{"formula": "amorphous InGaZnO4", "case": "Ga atom (with a share of the trapped electrons; neighbours O at 1.92, 1.96 and 1.97 Å; nearest metal Zn at 2.46 Å; 2.87 Å from the defect) at an O vacancy holding one H (charge -1; as H on metal; the missing O was bonded to 1 In, 2 Ga and 1 Zn; nearest metals Zn at 1.8 Å, Ga at 2.2 Å, Ga at 2.4 Å, In at 2.5 Å and Ga at 2.9 Å)", "xc": "DFT-r2SCAN", "remark": "a learned potential made the glass; it may ionize in a larger cell; metals trap two of the electrons, and in HSE06 such forms are almost never as stable as charge +1; includes a lasting rearrangement of the glass", "n_s(defect) − n_s(no defect) within the same atom's sphere": 0.15}
{"formula": "isolated neutral Na–Xe atom pair", "case": "lowest-energy electronic solution found, interaction potential in units of the bare nucleus–nucleus Coulomb energy", "xc": "scalar-relativistic r²SCAN", "remark": "not checked against measurements", "ratio of the interatomic potential to the unscreened nuclear Coulomb repulsion at 1.2 Å": 0.00717, "ratio of the interatomic potential to the unscreened nuclear Coulomb repulsion at 1.3 Å": 0.00561, "ratio of the interatomic potential to the unscreened nuclear Coulomb repulsion at 1.4 Å": 0.00444, "ratio of the interatomic potential to the unscreened nuclear Coulomb repulsion at 1.5 Å": 0.00352, "ratio of the interatomic potential to the unscreened nuclear Coulomb repulsion at 1.6 Å": 0.00277, "ratio of the interatomic potential to the unscreened nuclear Coulomb repulsion at 1.8 Å": 0.00167}
{"formula": "Si(100)-(2×1), with one Cl on each dimer atom", "case": "etch step (*Si)2(*SiCl)SiCl + H2O(g) → (*Si)2SiCl(OH) + *SiHCl (H2O breaking the Si-Si dimer bond), 1.18 nm² cell", "xc": "r²SCAN+rVV10", "ΔZPE‡ (relative to the adsorbed state) [eV]": -0.10, "ΔE_ZPE of the transition state vs. separated reactants [eV]": -0.03, "zero-point contribution to the adsorption energy of the reactant [eV]": 0.07, "zero-point energy correction to the reaction energy relative to the separated reactants [eV]": 0.02}
{"formula": "CO overlayer on δ-Ni2Si(100) with Ni termination (Miller indices for b < a < c)", "case": "lateral cell area: 1.05 nm²", "xc": "r²SCAN+rVV10//rev-vdW-DF2", "remark": "not checked against measurements; the surface itself rearranges; a forced packing, past saturation", "ΔE_ads per adsorbate (mean, 13.4 nm^-2, negative = exothermic) [eV]": -1.01, "ΔE_ads per adsorbate (mean, 14.3 nm^-2, negative = exothermic) [eV]": -0.91}
{"formula": "anti-NiAs-type rhodium monoboride", "xc": "r²SCAN+SOC", "remark": "not checked against measurements", "squared Drude plasma frequency (ħω_p)² along a [eV²]": 20.8, "(ħω_p,c)² [eV²]": 27.5}
{"formula": "sulfur substituted for silicon at the (112)[1-10] symmetrical tilt grain boundary in C11b-structured WSi2", "case": "solute in place of a boundary-plane Si atom, 1 per 0.82 nm²", "xc": "DFT-r2SCAN", "remark": "not checked against measurements; the solute relaxes over 1 Å off that site", "segregation energy E_seg (zero: solute substituting in bulk WSi2, negative: bound) [eV]": -2.20}
{"formula": "gaseous Sn(GeH3)Cl3", "case": "name: trichloro(germyl)tin", "xc": "B2GP-PLYP-D3(BJ)//ωB97X-D3(BJ)", "remark": "not checked against measurements", "ionisation energy (vertical) [eV]": 10.50, "adiabatic ionisation energy [eV]": 9.80, "EA_vert [eV]": 0.66, "EA_adiab [eV]": 1.85, "vertical photodetachment energy of the anion [eV]": 3.37}
{"formula": "bond scission in SiHOH* yielding SiOH* + H* on hexagonal MoSi2(10-11) terminated by Si atoms", "xc": "rev-vdW-DF2", "remark": "this method missed its lab check; the saddle has no imaginary mode on a rigid slab", "transition-state energy relative to the adsorbed reactant [eV]": 0.26}